{"compound": "lanthanum tin oxide La10Sn4O3", "space_group": "I4/mmm, No. 139", "system": "neutral missing La atom (site 3 of 4), supercell size: 34 atoms", "method": "r2SCAN", "mean density of states in a window of roughly ±0.4 eV centred on E_F [states/eV per atom]": 0.794}
{"compound": "ordered Zr0.4Ti0.6C", "space_group": "Immm, No. 71", "method": "r2SCAN+SOC", "mean density of states in a window of roughly ±0.4 eV centred on E_F [states/eV per atom]": 0.143}
{"compound": "Sr-Pd-Au compound Sr8Pd5Au", "space_group": "I-4, No. 82", "system": "neutral Au interstitial, supercell size: 28 atoms", "method": "r2SCAN+D3(BJ)-ATM", "mean density of states in a window of roughly ±0.4 eV centred on E_F [states/eV per atom]": 0.443}
{"compound": "Pt-Ni-Cu compound Pt2Ni3Cu5", "space_group": "P-6m2, No. 187", "system": "Au replacing Ni (site 2 of 2), 16.7% Au doping", "method": "vdW-DF2", "mean density of states in a window of roughly ±0.4 eV centred on E_F [states/eV per atom]": 0.830, "largest atomic spin magnetic moment [μB]": 0.159}
{"compound": "ZrPt3Al2", "space_group": "P63/mmc", "system": "Zn substituting for Al, 1 in 12", "method": "optPBE-vdW", "mean density of states in a window of roughly ±0.4 eV centred on E_F [states/eV per atom]": 0.429}
{"compound": "Pt-Cu compound PtCu6", "space_group": "R-3, No. 148", "method": "r2SCAN", "mean density of states in a window of roughly ±0.4 eV centred on E_F [states/eV per atom]": 0.304}
{"compound": "InGaAs2", "space_group": "P4/mmm", "method": "MS-B86bl", "mean density of states in a window of roughly ±0.4 eV centred on E_F [states/eV per atom]": 0.505, "InAs–GaAs mixing energy (Fm-3m endmembers as reference) [meV/atom]": 43.26}
{"compound": "Pd-Ag-Cu compound Pd12Ag3Cu", "space_group": "P4/mmm, No. 123", "system": "neutral Pd-on-Ag antisite (site 1 of 2), supercell size: 32 atoms", "method": "LDA", "mean density of states in a window of roughly ±0.4 eV centred on E_F [states/eV per atom]": 1.183}
{"compound": "AlB2-type MgB2", "system": "Ru replacing Mg, on 1 of 18 sublattice sites", "method": "PBEsol", "mean density of states in a window of roughly ±0.4 eV centred on E_F [states/eV per atom]": 0.235}
{"compound": "Rh-Co-Cu-Al compound RhCoCuAl3", "space_group": "C2, No. 5", "system": "Ni replacing Rh, on 1 of 4 sublattice sites", "method": "HSE06", "mean density of states in a window of roughly ±0.4 eV centred on E_F [states/eV per atom]": 0.297}
{"compound": "yttrium platinum palladium germanide Y2Pt3PdGe4", "space_group": "C222, No. 21", "method": "r2SCAN", "mean density of states in a window of roughly ±0.4 eV centred on E_F [states/eV per atom]": 0.444}
{"compound": "magnesium indium manganese sulfide Mg2In3MnS8", "space_group": "R-3m, No. 166", "system": "Ga replacing Mg, on 1 of 4 sublattice sites", "method": "r2SCAN+rVV10", "mean density of states in a window of roughly ±0.4 eV centred on E_F [states/eV per atom]": 0.127, "spin polarization P close to the Fermi level [%]": 99.93, "net μ_spin per cell [μB]": 9, "largest atomic spin magnetic moment [μB]": 4.354}
{"compound": "Ca-Ir-Ga compound CaIrGa4", "space_group": "Pmma, No. 51", "method": "PBEsol", "mean density of states in a window of roughly ±0.4 eV centred on E_F [states/eV per atom]": 0.252}
{"compound": "yttrium indium oxide Y3InO", "space_group": "P6_3/mmc, No. 194", "system": "S replacing O, on 1 of 6 sublattice sites", "method": "OFR2", "mean density of states in a window of roughly ±0.4 eV centred on E_F [states/eV per atom]": 0.829}
{"compound": "LaScRhSi2", "space_group": "I-4m2", "method": "vdW-DF-cx", "mean density of states in a window of roughly ±0.4 eV centred on E_F [states/eV per atom]": 0.442}
{"compound": "Mo-Mn-Cr-Fe compound Mo2MnCr2Fe", "space_group": "C2/m, No. 12", "method": "r2SCAN", "mean density of states in a window of roughly ±0.4 eV centred on E_F [states/eV per atom]": 1.198}
{"compound": "Ba-Pt-Zn compound Ba2PtZn2", "space_group": "C2/m, No. 12", "system": "Au replacing Pt, on 1 of 6 sublattice sites", "method": "HSE03", "mean density of states in a window of roughly ±0.4 eV centred on E_F [states/eV per atom]": 0.602}
{"compound": "lanthanum manganese iridium phosphide La2MnIr3P4", "space_group": "P-4m2, No. 115", "method": "r2SCAN", "mean density of states in a window of roughly ±0.4 eV centred on E_F [states/eV per atom]": 0.476}
{"compound": "Fe-Co-Ni compound Fe7Co5Ni2", "space_group": "P4/mmm, No. 123", "system": "Al replacing Co (site 2 of 3), 10% Al doping", "method": "r2SCAN+rVV10", "mean density of states in a window of roughly ±0.4 eV centred on E_F [states/eV per atom]": 0.687, "spin polarization P close to the Fermi level [%]": -60.30, "net μ_spin per cell [μB]": 61.19, "largest atomic spin magnetic moment [μB]": 3.188}
{"compound": "potassium gold bromide K2AuBr4", "space_group": "P4/mmm, No. 123", "system": "neutral Br-on-Au antisite, supercell size: 28 atoms", "method": "r2SCAN+SOC", "mean density of states in a window of roughly ±0.4 eV centred on E_F [states/eV per atom]": 0.315}
{"compound": "W3NbSSe7", "space_group": "Pm, No. 6", "system": "neutral missing Se atom (site 2 of 7), supercell size: 24 atoms", "method": "r2SCAN", "mean density of states in a window of roughly ±0.4 eV centred on E_F [states/eV per atom]": 0.370}
{"compound": "Sc-Ni-Ga compound Sc2NiGa", "space_group": "P4/mmm, No. 123", "method": "BEEF-vdW", "mean density of states in a window of roughly ±0.4 eV centred on E_F [states/eV per atom]": 0.671}
{"compound": "Pu-Ga compound PuGa6", "space_group": "P4/nbm, No. 125", "method": "HSE06", "remark": "not the ground state", "mean density of states in a window of roughly ±0.4 eV centred on E_F [states/eV per atom]": 0.201, "spin polarization P close to the Fermi level [%]": 13.05, "largest atomic spin magnetic moment [μB]": 4.853}
{"compound": "zinc indium iron oxide Zn3InFeO6", "space_group": "R3m, No. 160", "method": "r2SCAN", "remark": "not the ground state", "mean density of states in a window of roughly ±0.4 eV centred on E_F [states/eV per atom]": 0.139, "spin polarization P close to the Fermi level [%]": 54.98, "largest atomic spin magnetic moment [μB]": 4.019}